optPBE-vdW gives hexagonal CdYZn$_{4}$ (P6/mmm, No. 191) a DOS near E$_{F}$ (about ±0.2 eV) of 0.421 states/eV per atom. MVS gives MgZnSn2As4 (I-4) (on the lattice of MgCdSn2As4) a calculated direct band gap of 1.259 eV.